Simulation summary

HSE06 gives a (10-10)-oriented film of Ca2MgIn6 (about 11 Å thick (on the ordered crystal's own axes), with Ga for the outermost In) a density of electronic states g(E) within roughly 0.2 eV on either side of the Fermi level of 0.320 states/eV per atom.
PBEsol gives the (10-11) face of rhombohedral Fe5Al2 in R-3m, rhombohedral (10.2 Å film) an E_vac − E_F of 4.23 eV.